{"formula": "hexagonal ScTi₄S₅", "sg": "P-6m2, hexagonal", "xc": "r²SCAN", "formation energy [eV/atom]": -1.70}
{"formula": "Si2O(BO3)2", "sg": "P-3", "xc": "HSE", "computed direct gap Eg^dir [eV]": 7.83}